[LDA] SrRhHgGa2 (P4/mmm) (remark: doubtful): 589 nm extinction coefficient = 2.615
[r2SCAN] tetragonal In4Ga3AlP8 (P-4m2, tetragonal) (remark: doubtful): 589 nm extinction coefficient = 0.184, refractive index at 193 nm = 1.427
[r2SCAN] Ga4AlP2As3 (Imm2) (remark: doubtful): 589 nm extinction coefficient = 0.123
[LDA] orthorhombic Ti2VMoS8 (Pmm2, orthorhombic) (remark: doubtful): 589 nm extinction coefficient = 1.173
[rev-vdW-DF2] orthorhombic TiSe5 (Cmcm, orthorhombic), (010) in-plane biaxial strain of +2.4% (remark: doubtful): 589 nm extinction coefficient = 2.321
[HSE06] trigonal YLuN2 (P-3m1, trigonal), at p = 4 GPa (remark: doubtful): 589 nm extinction coefficient = 0.956
[r2SCAN+rVV10] monoclinic Sb4Se2S3 (C2/c, monoclinic) (remark: doubtful): 589 nm extinction coefficient = 1.196
[PBEsol] orthorhombic AgSn (Cmmm, orthorhombic) (remark: doubtful): 589 nm extinction coefficient = 4.512
[PBEsol] trigonal Hf5TaSiC3 (P3m1, trigonal) (remark: doubtful: two programs disagree under PBEsol): 589 nm extinction coefficient = 3.258, 193 nm extinction coefficient = 2.009
[M08-HX] tetragonal In4Al2Sb3As3 (P-4m2, tetragonal) (remark: doubtful): 589 nm extinction coefficient = 0.000
[TASK] Pb3CdSe4 (Amm2) (remark: doubtful): 589 nm extinction coefficient = 0.086
[HSE06] monoclinic Sr4Al2Ge2AsP (Pm, monoclinic) (remark: doubtful): 589 nm extinction coefficient = 1.144
[HSE06] tetragonal B7N2P5 (I-4m2, tetragonal) (remark: doubtful): 589 nm extinction coefficient = 0.044
[r2SCAN] trigonal Ca3Ga3Sn2VO14 (P321, trigonal), at the lattice parameters of Ca3Al3Sn2VO14 (remark: doubtful): 589 nm extinction coefficient = 0.057
[PBEsol] orthorhombic CdHg3MgSe5 (Imm2, orthorhombic), at p = 1.5 GPa (remark: doubtful): 589 nm extinction coefficient = 0.911
[r2SCAN] orthorhombic In2Al2SbAs3 (Cmmm, orthorhombic) (remark: doubtful): 589 nm extinction coefficient = 2.344
[B3PW91] orthorhombic Ag2HgSnS2Se2 (Amm2, orthorhombic) (remark: doubtful): 589 nm extinction coefficient = 0.428
[PBEsol] hexagonal Mn5Co (P-62m, hexagonal), under +4.5% shear between [0001] and [11-20] (remark: doubtful: two programs disagree under PBEsol): 589 nm extinction coefficient = 6.111, refractive index at 193 nm = 0.888, 193 nm extinction coefficient = 2.076
[PBEsol] tetragonal TaV2Ge2 (P4/mbm, tetragonal), under uniaxial strain of +2% in the [100] direction (remark: doubtful: two programs disagree under PBEsol): 589 nm extinction coefficient = 3.189
[r2SCAN] tetragonal NiAuSb4 (P4/mmm, tetragonal) (remark: doubtful: two programs disagree under PBEsol): 589 nm extinction coefficient = 4.493
[r2SCAN+D3(BJ)] rhombohedral Hf2MoS6 (R-3, rhombohedral), at p = 2 GPa (remark: doubtful): 589 nm extinction coefficient = 1.237
[r2SCAN] Ta2VO6 (P42/mnm) (remark: not the ground state; doubtful: two programs disagree under PBEsol): 589 nm extinction coefficient = 0.701, 193 nm extinction coefficient = 1.260
[rev-vdW-DF2] hexagonal tin(IV) sulfide (P-6m2, hexagonal) (remark: doubtful): 589 nm extinction coefficient = 0.967
[HSE06] orthorhombic InGa3AsSb3 (Amm2, orthorhombic), at the lattice parameters of InAl3AsSb3 (remark: doubtful): 589 nm extinction coefficient = 1.134